Calculated properties

## InAg (P63/mmc)
r2SCAN results
formation energy: 0.01 eV/atom

## NbO (R-3m)
HSE06 results
density of states within about 0.2 eV of the Fermi level: 0.377 states/eV per atom
mean Fermi velocity: 8.958 10⁵ m/s

## Ti2Ru3RhAl2 (I-4m2)
PBEsol results
formation energy: -0.85 eV/atom

## CdHfN2 (R-3m), fixed MgHfN2 cell
r2SCAN results
lowest optical phonon at the zone centre (negative if imaginary): 104.2 cm⁻¹

## Ag3AuTeSe (R3), -0.8% biaxial strain in the (0001) plane
r2SCAN results
volume: 23.7 Å³/atom

## Ba3Al4O9 (R-3m)
r2SCAN results
remark: doubtful
hole mass (harmonic mean over directions): 1.954 m_e

## ScAlF6 (Fm-3m)
HSE06 results
calculated smallest direct gap: 9.198 eV

## PdPtIn2 (Fm-3m), on the lattice of PdNiIn2
HSE12s results
lowest optical phonon at the zone centre (negative if imaginary): 108.8 cm⁻¹

## ZrRh2Li (P4/mmm)
r2SCAN results
remark: without LO-TO splitting
highest zone-center phonon frequency: 446 cm-1

## CN6O (Pnma), at 4 GPa
r2SCAN+D3(BJ) results
remark: without LO-TO splitting
highest zone-center phonon frequency: 2304 cm-1

## KSmSe2 (R-3m)
PBEsol+U results
calculated band gap: 0.00 eV

## LiIn4F5 (I4/m)
SevenNet-0+D3(BJ) (machine-learned potential) results
formation energy: -1.94 eV/atom

## La3SnO (Pm-3m), (001) biaxial strain, ε∥ = +1.6%, ε⊥ = 0
PBEsol results
remark: without LO-TO splitting
highest zone-center phonon frequency: 351 cm-1

## Cd2HgZnSe4 (Cm), (001) biaxial strain, ε∥ = +1.6%, ε⊥ = 0
TPSS results
calculated smallest direct gap: 0.303 eV

## Sr2MgPbTe4 (P2/m)
PBEsol results
transverse speed of sound in a polycrystal: 1.965 km/s
elastic Debye temperature: 203.0 K

## Zr3HfCN3 (Amm2)
LDA results
remark: doubtful: it includes the strain energy of another functional's geometry
formation energy: -1.90 eV/atom